Ba2FeO4 (P21/c) by r2SCAN+U => elastic constant (C46) -4.4 GPa
CrCo3P4 (Pm) by r2SCAN => elastic constant (C44) 136 GPa, elastic constant (C55) 140 GPa, elastic constant (C66) 141 GPa, elastic constant (C15) -1.4 GPa, elastic constant (C25) 10.1 GPa, elastic constant (C35) 6.4 GPa
C10H24GaN3 (P-1) by r2SCAN+rVV10 => elastic constant (C45) -0.4 GPa, elastic constant (C46) 1.0 GPa, elastic constant (C56) -0.2 GPa
SrCaTi2O6 (Cmcm) by r2SCAN => elastic constant (C11) 326 GPa, elastic constant (C12) 117 GPa, elastic constant (C13) 96.9 GPa, elastic constant (C22) 329 GPa, elastic constant (C23) 148 GPa, elastic constant (C33) 325 GPa